Simulation summary

compound, space group, functional, remark, highest-frequency Γ mode without LO–TO splitting [1/cm]
RhPt₂Zn intermetallic, Cmmm, HSEsol, without LO-TO splitting, 243